First-principles data

Crystal & Symmetry & Method & Result \\
\hline
orthorhombic Ca2PdO3 & Immm & DFT (r2SCAN) & average volume per atom 13.1 Å^3/atom \\
tetragonal ZnAlSb2 & I-42d & r2SCAN+rVV10 & absorption cross section per unit volume of a small sphere in water from 400 to 700 nm 8.3 μm²/μm³; absorption cross section per unit volume of a small sphere in water from 700 to 1350 nm 22 μm²/μm³ \\
monoclinic Ba3In2Sn2 & C2/m & DFT (r2SCAN) & Bader volume averaged over Ba sites 32.5 Å³; Bader volume averaged over In sites 37.9 Å³; Bader volume averaged over Sn sites 48.1 Å³ \\
orthorhombic RbLuZnSe3 & Cmcm & r2SCAN+rVV10 & electron effective mass along a 0.24 m₀; electron m* (∥ c) 1.1 m₀; me* along b 1.6 m₀ \\